First-principles data

We ran r²SCAN on Ag2CdSiS4 (space group Pmn2_1, orthorhombic) and found that its static dielectric constant is 9.
We ran PBEsol on ordered YHf0.5Zr0.5NO2 (space group C2, monoclinic) (keeping the La2HfZrN2O4 lattice) and found that its static dielectric constant is 62.